First-principles data

When a Ga atom (neighbours O at 1.83, 1.84 and 1.86 Å; H at 1.59 Å; nearest metal Zn at 2.91 Å; 1.59 Å from the defect) at an O vacancy holding one H (charge -1; as H on metal; the missing O was bonded to 1 In, 1 Ga and 1 Zn; nearest metals Ga at 1.8 Å, Zn at 2.1 Å, In at 2.6 Å, Zn at 2.7 Å and Zn at 3.3 Å) in InGaZnO4 (amorphous) is calculated with LAK ΔSCF on r2SCAN geometries (remark: not checked against measurements; a learned potential made the glass; it may ionize in a larger cell; metals trap two of the electrons, and in HSE06 such forms are almost never as stable as charge +1; includes a lasting rearrangement of the glass; without the cell's charged background, about 0.2 eV higher per unit of positive charge), the ΔEB(Ga 2p) with respect to the pristine-film Ga average is -0.04 eV.